First-principles data

Calculations on a (010)-oriented surface of Nb-Ni compound Nb2Ni7 (space group C2/m, #12) (spin-unpolarized) with DFT (r2SCAN) yield a surface formation energy of 2.63 J/m2. Calculations on a (11-21)-oriented surface of Ti-Rh-Cd compound Ti3Rh2Cd3 (space group P-62m, #189) with DFT (r2SCAN) yield a surface formation energy of 1.54 J/m2. Calculations on the (010) surface of MgSnN2 (space group Pna21) with DFT (r2SCAN) yield a surface formation energy of 1.77 J/m2. With DFT (r2SCAN), we obtain for a (10-10)-oriented surface of hafnium gallium carbide (Hf2GaC) (space group P6_3/mmc, #194) a surface formation energy of 1.97 J/m2. Calculations on a (010)-oriented surface of Sc-Zr-Bi compound ScZr2Bi (space group Cmcm, #63) with DFT (PBEsol) yield a surface formation energy of 0.80 J/m2. With DFT (r2SCAN), we obtain for a (110)-oriented surface of luzonite-type In0.75Ga0.25As (space group P-43m, #215) a surface formation energy of 0.59 J/m2. Calculations on a (110)-oriented surface of calcium aluminum oxide (Ca3Al2O6) (space group P1, #1) with DFT (r2SCAN) yield a surface formation energy of 1.24 J/m2. Calculations on a (0001)-oriented surface of Na-Ag-In compound Na2AgIn2 (space group R-3m, #166) with DFT (r2SCAN) yield a surface formation energy of 0.23 J/m2. With DFT (PBEsol), we obtain for a (100)-oriented surface of calcium iridium germanide (Ca3Ir4Ge4) (space group I-43m, #217) a surface formation energy of 1.41 J/m2. Calculations on a (10-2)-oriented surface of As3Se6Te (space group P2_1/m, #11) with r²SCAN+rVV10 (remark: perhaps lowered by a distortion) yield a surface formation energy of 0.24 J/m2. Calculations on a (100)-oriented surface of Mn-Rh-Pt compound MnRh16Pt7 (space group Cm, #8) with DFT (r2SCAN) yield a surface formation energy of 2.51 J/m2. With DFT (r2SCAN), we obtain for a (11-21)-oriented surface of Hf-Zn-Al compound Hf2ZnAl3 (space group P6_3/mmc, #194) a surface formation energy of 1.90 J/m2. With DFT (r2SCAN), we obtain for a (221)-oriented surface of gadolinium copper oxide (Gd3CuO6) (space group Cmc2_1, #36) a surface formation energy of 0.98 J/m2. With r²SCAN+rVV10, we obtain for a (110)-oriented surface of ordered Cd0.5Zn0.5GeP2 (space group I-4, #82) a surface formation energy of 0.93 J/m2. Calculations on a (10-14)-oriented surface of barium tantalum oxide (Ba4Ta2O9) (space group P6_3/m, #176) with DFT (r2SCAN) yield a surface formation energy of 0.74 J/m2. With DFT (r2SCAN), we obtain for a (001)-oriented surface of calcium tin oxide (Ca2SnO4) (space group Pbca, #61) a surface formation energy of 0.96 J/m2. Calculations on a (001)-oriented surface of sodium magnesium bromide (Na2MgBr4) (space group Pbam, #55) with r²SCAN+rVV10 yield a surface formation energy of 0.32 J/m2. With DFT (r2SCAN), we obtain for a (010)-oriented surface of Ca-Zn-Ga compound Ca3Zn2Ga (space group C2/c, #15) a surface formation energy of 0.52 J/m2. With r²SCAN+rVV10, we obtain for a (011)-oriented surface of CrO7P2 (space group P2_1, #4) (remark: may be polar) a surface formation energy of 0.85 J/m2. With DFT (r2SCAN), we obtain for a (211)-oriented surface of CuAl2-type BCr2 (spin-unpolarized) a surface formation energy of 3.63 J/m2. With DFT (r2SCAN), we obtain for a (131)-oriented surface of scandium hafnium nitride (ScHf5N6) (space group C2/m, #12) a surface formation energy of 1.67 J/m2. Calculations on a (001)-oriented surface of yttrium silver antimonide (Y5Ag2Sb) (space group I4/mcm, #140) with r²SCAN+rVV10 yield a surface formation energy of 1.10 J/m2. Calculations on a (0001)-oriented surface of magnesium zinc phosphide (MgZn2P2) (space group P-3m1, #164) with r²SCAN+rVV10 yield a surface formation energy of 0.73 J/m2. With DFT (r2SCAN), we obtain for a (11-20)-oriented surface of barium aluminum germanide (BaAl2Ge2) (space group P-3m1, #164) a surface formation energy of 0.65 J/m2. Calculations on a (100)-oriented surface of lithium magnesium fluoride (Li2MgF4) (space group P4_122, #91) with DFT (r2SCAN) yield a surface formation energy of 0.63 J/m2. With r²SCAN+rVV10, we obtain for the (001) surface of Sm2BiO2 (space group I4/mmm) a surface formation energy of 1.22 J/m2. With DFT (r2SCAN), we obtain for a (20-3)-oriented surface of ordered Mg0.9375Cd0.0625Te0.5S0.5 (space group C2, #5) a surface formation energy of 0.48 J/m2. With r²SCAN+rVV10, we obtain for the (130) surface of Co2Ir (space group Cmcm) a surface formation energy of 2.61 J/m2. Calculations on a (110)-oriented surface of ordered Hg0.25Zn0.75O (space group Pm, #6) with DFT (r2SCAN) yield a surface formation energy of 0.81 J/m2. Calculations on the (2-12) surface of BaBiHf7O16 (space group P1) with DFT (r2SCAN) yield a surface formation energy of 0.92 J/m2. With DFT (LDA), we obtain for the (100) surface of HfPd (space group Pm-3m) a surface formation energy of 2.09 J/m2. With DFT (r2SCAN), we obtain for a (111)-oriented surface of Zr-Tc-Al compound Zr2TcAl (space group Fm-3m, #225) a surface formation energy of 1.91 J/m2.